| Formula | Symmetry | Case | Functional | Result |
|---|---|---|---|---|
| AuPd$_3$V$_4$Ti$_8$ | Cm | - | DFT-PBEsol | E$_f$ -0.32 eV atom⁻¹ |
| TiZr$_6$C$_7$ | R$\bar{3}$m | neutral vacancy on the Zr sublattice (site 1 of 3), relative to the pure elements, supercell of 42 atoms | DFT-r2SCAN | E$_{form}$ 9.55 eV |
| AgScSe$_2$ | P2$_1$2$_1$2$_1$ | (001) surface, film thickness 6.5 Å | DFT-PBEsol | specific surface energy 0.41 J m⁻² |
| Ti$_4$HfC$_2$N$_3$ | C2/m | (001) surface, film thickness 9.7 Å | r2SCAN+SOC | DOS near E$_F$ (about ±0.2 eV) 0.354 states/eV per atom |